Within GGA-PBE, GdMgAu2 (P4/mmm) is found to have a crystallographic density Dx of 11.10 g/cm³, a cohesive energy per atom of 3.55 eV per atom and an electronic density of states at the Fermi level N(EF) of 0.63 per eV per atom.

BeLi₂F₄ (P3̄m1, #164) (start: r²SCAN) was studied in G0W0 from r²SCAN, where its min. Eg^dir (G0W0, r2SCAN start) equals 14.02 eV and its Eg,dir − Eg (G0W0 on r2SCAN) equals 0.00 eV.

Within r²SCAN+rVV10, Fe₂Mn₅S₈ (P4̄, #81) is found to have an E_f of -0.89 eV per atom.

Within r²SCAN+U, NiSr₂SbO₆ (I4/m, #87) is found to have an average volume per atom of 12.2 A^3/atom.

Within r²SCAN, G-phase Ni₁₆Mg₆Ge₇ is found to have a crystallographic density Dx of 7.08 g/cm³, an energy above the lowest-energy combination of other phases of -36 meV per atom, a cohesive energy per atom of 4.21 eV per atom and an electronic density of states at the Fermi level N(EF) of 0.65 per eV per atom.

Within r²SCAN, MgY₂BaO₅ (Immm, #71) is found to have a crystallographic density Dx of 5.63 g/cm³, an energy above the lowest-energy combination of other phases of 21 meV per atom and a cohesive energy per atom of 6.34 eV per atom.

NOI (C2/m, #12) was studied in r²SCAN+D4, where its lattice energy equals 46.5 kJ/mol.

CoAsS (P2₁/c, #14) was studied in GGA-PBE, where its crystallographic density Dx equals 6.16 g/cm³, its energy above the lowest-energy combination of other phases equals 4 meV per atom, its cohesive energy per atom equals 4.14 eV per atom and its electronic density of states at the Fermi level N(EF) equals 0.065 per eV per atom. In the lab, CoAsS (cobaltite, Pca21) shows a density of 6.33 g/cm³ (natural mineral).

MnNbO3 (Im-3) was studied in r²SCAN, where its average volume per atom equals 11.5 A^3/atom.

Within r²SCAN, orthorhombic AlGdO₃ is found to have a largest site-resolved magnetic moment of 6.86 Bohr magnetons, a saturation magnetization of 0.00 T and an energetic preference for ferromagnetism over the lowest-lying alternative ordering of -2 meV per magnetic atom. Experimentally, it has an ordered moment of 6.1 μB (for Gd, below 0.83 of the Néel temperature, neutron diffraction).

Within GGA-PBEsol, Ta₃Sc₄N₅ (P3̄m1, #164) is found to have a magnetic moment of 0.00 Bohr magnetons per atom.

hexagonal BaH₂ was studied in HSE, where its computed band-gap energy equals 2.67 eV.

Within r²SCAN+rVV10, KAlC₂O₆ (R3̄c, #167) is found to have a crystallographic density Dx of 2.77 g/cm³, an energy above the lowest-energy combination of other phases of -85 meV per atom and a cohesive energy per atom of 5.85 eV per atom.

BaTe₂O₆ (Cmcm, #63) was studied in r²SCAN, where its magnetic moment equals 0.00 Bohr magnetons per atom.

Within r²SCAN+U+rVV10, Co₂OI₂ (I4/mmm, #139) is found to have a computed minimum direct energy gap of 2.53 eV.

1T-SiTe2 (P-3m1) was studied in r²SCAN+D4, where its exfoliation energy per unit area equals 15.7 meV/Å^2, its isolated-layer ionization energy IE (work function if metallic) equals 5.04 eV, its total magnetic moment per area of an isolated single layer equals 0 μB per nm², its computed Eg(monolayer) − Eg(bulk) equals 0.00 eV and its work function difference ΔΦ between the two faces of a free-standing layer equals 0.00 eV.